Cs3 Tl5 in P4/mmm, #123 was studied in a learned potential, which relaxed it where DFT didn't, where its volume V from ML-potential-only geometry optimization equals 43.00 Å³ per atom, its formation energy after relaxation with a machine-learned potential only equals -0.115 eV per atom and its ML-potential energy above competing phases at the potential's own optimised structure equals 63 meV per atom.